N1 Ti1 in Fm3̄m, freestanding 0.96-nm-diameter nanowire oriented along the [100] direction, 32 atoms per repeat, as Ti16N16 by RPBE on rescaled r2SCAN geometries (remark: its moments gain little, and may vanish with more k-points) -> largest atomic magnetic moment 0.20 μB, lowest atomic magnetic moment (negative if opposed to the largest) -0.01 μB, net sum of the atomic magnetic moments (per 32-atom cell) 1.08 μB
V(NEtMe)4 adsorbed on bare Cu(111), coverage 0.67 per nm², intact by vdW-DF2 (remark: the same calculation in r2SCAN+rVV10 missed its lab check) -> adsorption energy (negative if bound) -0.86 eV
Ru(CH3NC(CH2)NCH3)(Me-amd)(CO)2 adsorbed on Ru(10-11), Me-amd: N,N'-dimethylacetamidinate by rev-vdW-DF2 -> net Bader charge on the adsorbate -1.48 e, work function change on adsorption (one adsorbate per 1.59 nm²) -0.91 eV, highest harmonic wavenumber of the adsorbate 3104 cm-1
amorphous oxide with a metal composition of In:Ga:Zn = 1:1:4, Zn atom (bonded to 4 O at 1.94 to 2.02 Å), defect-free, quenched sample 1 by DFT-r2SCAN (remark: such values missed their lab check; a learned potential made the glass) -> quadrupole coupling C_Q of ⁶⁷Zn 23.1 MHz, field-gradient asymmetry η 0.79
gas-phase reaction Ru(CH2CHCHCH2)(PhEt) → Ru(PhEt) + CH2CHCHCH2, PhEt: ethylbenzene by optB88-vdW//PBE0-D3(BJ) (remark: not checked against measurements) -> reaction enthalpy at 298 K 357.4 kJ/mol
tetragonal-phase (P4mm) PbTiO₃(001) with RuO₂-terminated SrRuO₃(001) top and bottom contacts shorted together, 17 cation planes thick, ending in PbO, at -2% biaxial strain, cubic perovskite SrRuO3 strained to fit the film, abrupt single-domain model, planes counted from the interface that the polarization points away from by r2SCAN+rVV10 (remark: not checked against measurements) -> out-of-plane polar cation-anion offset in cation plane 13 0.49 Å, out-of-plane polar cation-anion offset in cation plane 14 0.38 Å, out-of-plane polar cation-anion offset in cation plane 15 0.47 Å, out-of-plane polar cation-anion offset in cation plane 16 0.37 Å, out-of-plane polar cation-anion offset in cation plane 17 0.42 Å
molecular N₂ at an interstitial site in a-In-Ga-O (In:Ga atomic ratio 1:5), at a site beside a void where it rests at charge 0 as an N2 molecule, with N bonded to no metal, and N bonded to no metal, Fermi level at the conduction band minimum, against N2 gas by DD-PBE0 (remark: a learned potential made the glass; not checked against measurements; without dispersion; one site in one model) -> formation energy (charge 0) 1.20 eV
SiO2 on Si(001), Si atom (bonded to 4 O at 1.61 to 1.63 Å; 5.3 Å into the amorphous SiO2 from the interface) in a stack by HSE06 ΔSCF (remark: atoms' shifts narrowly missed their lab check; one small model of the interface; the frozen core made Si's shifts 12% too large in test molecules; includes this model's interface dipole) -> core-level Si 2p binding-energy shift (relative to the mean line inside the Si) 4.14 eV
oxygen vacancy in amorphous In–Ga–Zn–O (In:Ga:Zn = 1:1:2), 162-atom sample no. 1, Fermi level at the conduction band minimum, against ½O2 by HISS (remark: a learned potential made the glass; not checked against measurements; corrected for the glass's own relaxation) -> formation energy at the most stable site (charge +2) 3.73 eV
amorphous In-Ga-Zn oxide (In:Ga:Zn = 2:1:2), O atom (neighbours Ga at 1.84 Å (which has 4 O), Ga at 1.90 Å (5 O), Zn at 1.96 Å (5 O)), defect-free, quenched sample 3, 1 eV broadening, energy scale calibrated to ZnO's measured peak by r2SCAN with half a core hole (remark: such values missed their lab check; a learned potential made the glass) -> onset of the O K-edge absorption (where the cross-section reaches 0.25 Mb) 532.83 eV, centroid of the O K-edge absorption (over 528 to 548 eV) 539.25 eV, peak energy of the O K-edge absorption (1st of 3 peaks) 534.8 eV, peak energy of the O K-edge absorption (2nd of 3 peaks) 540.0 eV, peak energy of the O K-edge absorption (3rd of 3 peaks) 545.4 eV
wurtzite GaN in P6₃mc, Sc incorporated on the Ga sublattice (ScGa), neutral by DFT-PBEsol (remark: from a small supercell, whose images affect the defect strongly) -> on-site force constant of Sc (softest direction) 17.7 eV/Å², on-site force constant of Sc (intermediate direction) 20.7 eV/Å², on-site force constant of Sc (stiffest direction) 20.7 eV/Å²
the gas-phase dissociative ionization e⁻ + ZrO(OH)2 → ZrO(OH)⁺ + OH + 2 e⁻ by CCSD(T)//ωB97X-D3(BJ) (remark: not checked against measurements) -> thermochemical threshold energy at 0 K 11.96 eV
a shorted capacitor of wurtzite ZnO (0001) between Si-ended NiSi2(111) electrodes, 8 cation planes thick, fluorite-type NiSi2 strained to fit the film, abrupt single-domain model by r2SCAN+rVV10 (remark: not checked against measurements) -> lower principal strain of the electrode to fit the film (positive if tensile) -1.9 %, higher principal strain of the electrode to fit the film (positive if tensile) -1.9 %
Al4 C5 Zr2 in R3̄m, r2SCAN structure by DFT-HSE06 -> mean Fermi velocity 4.36 ×10⁵ m/s
zinc-blende GaAs, O–vacancy defect pair (OAs–VGa), in its lowest form at each charge by DD-r2SCAN -> lowest principal value of the elastic dipole (positive if it expands the crystal) (charge -1, Fermi level at the valence band top) -20.6 eV, middle principal value of the elastic dipole (positive if it expands the crystal) (charge -1, Fermi level at the valence band top) -15.3 eV, highest principal value of the elastic dipole (positive if it expands the crystal) (charge -1, Fermi level at the valence band top) -5.5 eV
nitrogen-containing SiO₂ on the ±(0001) surfaces of 4H-SiC, O atom (bonded to 2 Si at 1.62 to 1.63 Å with an angle of 150°; 4.6 Å into the amorphous SiO2 from the interface at the Si face (0001) of 4H-SiC) in a stack by HSE06 ΔSCF (remark: atoms' shifts narrowly missed their lab check; one small model of the interface) -> core-level O 1s binding-energy shift (relative to the mean line inside the amorphous SiO2) 0.17 eV